The reaction O-H* + In(NMe2)3 → O-In(NMe2)2* + HNMe2 (first ligand exchange) on hydroxylated Al₂O₃(0001) of the α phase, with 15.3 bridging OH groups per nm² (1.37 nm² supercell) was studied in transition-state theory on RPBE//r2SCAN+rVV10 (remark: r2SCAN+rVV10 missed its lab check on barriers; a barrierless path may exist), where its base-10 logarithm of the forward reaction rate constant (s⁻¹) from the adsorbed complex at 100 °C equals 3.8 and its base-10 logarithm of the forward reaction rate constant (s⁻¹) from the adsorbed complex at 200 °C equals 5.7.
The etch step (*Si)GeCl3 + HF(g) + H2O(g) → *SiH + GeCl3F(g) + H2O(g) (HF breaking the last Ge-Si back bond, with H2O as the proton's relay) on Si(111) with a single hydrogen atom chemisorbed on each first-layer silicon atom (1.15 nm² surface cell) was studied in transition-state theory on HSE06-D3(BJ)//r2SCAN+rVV10 (remark: r2SCAN+rVV10 missed its lab check on barriers), where its log10 k (k in s⁻¹, reaction from the adsorbed state, 25 °C) equals -37.3, its log10 k (k in s⁻¹, reaction from the adsorbed state, 250 °C) equals -16.8 and its log10 k (k in s⁻¹, reaction from the adsorbed state, 600 °C) equals -5.9.
The reaction O-Sn(NMe2)3* + H2S → O-Sn(NMe2)2(SH)* + HNMe2 (co-reactant's ligand exchange; following O-H* + Sn(NMe2)4 → O-Sn(NMe2)3* + HNMe2; the grafted Sn is bonded to one O of the surface) on (101) surface of α-cristobalite SiO₂ with 4.9 Q³ silanols per nm² (1.63 nm² supercell) was studied in transition-state theory on rev-vdW-DF2//r2SCAN+rVV10 (remark: r2SCAN+rVV10 missed its lab check on barriers), where its log k (k in s⁻¹) for crossing the barrier from an intermediate, 300 °C equals 10.9 and its log k (k in s⁻¹) for crossing the barrier from an intermediate, 400 °C equals 11.1.
The reaction CH3* → CH2* + H* (decomposition of an adsorbed fragment; the group's H moves to a surface Si atom that is bonded to its site) at the two atoms of one dimer (Si-CH3 and bare Si) on 3C-SiC(001)-2×1 with H on all other surface sites (1.52 nm² surface cell) was studied in transition-state theory on r2SCAN+rVV10 (remark: this method missed its lab check on barriers), where its log10 k (k in s⁻¹) at 1100 °C equals 5.6, its log10 k (k in s⁻¹) at 1350 °C equals 6.9 and its log10 k (k in s⁻¹) at 1600 °C equals 7.8.